orthorhombic magnesium zinc oxide (MgZn₃O₄) in Pmn2₁ by hybrid DFT (HSE06) → V/N 11.9 Å³/atom
LiCdGaS3 in Cm, (11-2) surface by DFT (r2SCAN) → specific surface energy 0.55 J/m2
tetragonal Ag₂HgSiSe₄ in I4̄2m by DFT (r2SCAN) → formation energy from the elements -0.31 eV per atom
tetragonal KNb₄O₅F in P4/mmm by G₀W₀@r2SCAN → band narrowing at EF from r2SCAN to G0W0 -2 %, occupied band width W_occ (G0W0 starting from r²SCAN) 8.87 eV, Fermi-level renormalisation factor Z from single-shot GW on r²SCAN 0.634